We ran GGA-PBE on magnesium bichromate in Ama2 and found that its formation energy per atom is -1.9 eV atom⁻¹.
We ran GGA-PBE on Ni3Cr2F12 in R-3 and found that its formation energy per atom is -2.1 eV atom⁻¹.